DFT results

formula & symmetry & system & theory & result \\
\hline
Pd-Cu-Al compound PdCu$_2$Al$_3$ & P4/mmm & - & DFT-r2SCAN & ρ × λ parallel to the c axis 16.11 10⁻¹⁶ Ω m² \\
zirconium sulfide ZrS$_2$ & P6$_3$mc & - & rev-vdW-DF2 & lowest ω$_{opt}$(Γ) (< 0 if imaginary) 22.91 cm^-1 \\
Rb$_3$AlGa$_2$Bi$_3$H$_3$ & R3 & - & DFT-PBEsol & atomic volume 27.2 A^3/atom \\
Ti-Au-Zn compound TiAu$_2$Zn & P4/mmm & at the lattice parameters of ScAu$_2$Zn & LDA+SOC & DOS near E$_F$ (about ±0.2 eV) 0.854 states/eV per atom; highest spin magnetic moment among all atomic sites 0.514 Bohr magnetons; largest magnitude of the atomic orbital moment μ$_L$ 0.042 Bohr magnetons \\